First-principles data

Within BLYP, Hf3TiFe2 [Amm2] is found to have a density of states within about 0.2 eV of the Fermi level of 1.082 states/eV per atom, a spin polarisation near the Fermi level of -6.33 % and a largest spin moment on one atom of 0.461 μB.
MnS [P63mc] was studied in LDA+SOC (remark: not the ground state), where its density of states within about 0.2 eV of the Fermi level equals 0.503 states/eV per atom, its largest spin moment on one atom equals 4.292 μB and its largest orbital moment on one atom, in size equals 0.005 μB. In the lab, it shows an ordered moment of 5 μB (wurtzite, for Mn).